Calculated properties

rev-vdW-DF2 gives the reaction Al(Me-amd)* → Al* + Me-amd* on Al-terminated θ-CuAl2(001) precovered with 10.9 Al per nm² (1.46 nm² cell, Me-amd: N,N'-dimethylacetamidinate) (remark: the saddle has no imaginary mode on a rigid slab; the surface itself rearranges) a TS Al···N distance (bond cleavage) of 2.90 Å, a total net Bader charge of the adsorbed species in the TS geometry of -0.97 e and a zero-point energy correction to the forward activation energy of -0.06 eV. rev-vdW-DF2 predicts that the reaction Al(N(CH3)2)* + H* → Al* + HN(CH3)2* on Al-terminated Al3Ta(110) has a TS Al···N distance (bond cleavage) of 3.07 Å, a d(N–H) at the transition state for the incipient bond of 1.64 Å, an abs(ν_imag) at the TS, rigid slab of 956 cm⁻¹, a total net Bader charge of the adsorbed species in the TS geometry of -0.43 e and a zero-point energy correction to the forward activation energy of -0.06 eV. rev-vdW-DF2 gives the reaction Al(N(CH3)2)(Me-amd)* → Al(N(CH3)2)* + Me-amd* on Al/Rh-terminated RhAl(110) (Me-amd: N,N'-dimethylacetamidinate) a TS Al···N distance (bond cleavage) of 2.60 Å, an abs(ν_imag) at the TS, rigid slab of 151 cm⁻¹, a total net Bader charge of the adsorbed species in the TS geometry of 0.31 e and a zero-point energy correction to the forward activation energy of -0.02 eV. rev-vdW-DF2 predicts that the splitting of surface-bound Al(CH3CH(CH2)CH3)2(Me-amd) into the adsorbates Al(CH3CH(CH2)CH3)2 and Me-amd on Al3Sc(111) terminated by a mixed Al–Sc layer (Me-amd: N,N'-dimethylacetamidinate) has a TS Al···N distance (bond cleavage) of 2.89 Å, an abs(ν_imag) at the TS, rigid slab of 72 cm⁻¹, a total net Bader charge of the adsorbed species in the TS geometry of -0.96 e and a zero-point energy correction to the forward activation energy of -0.04 eV.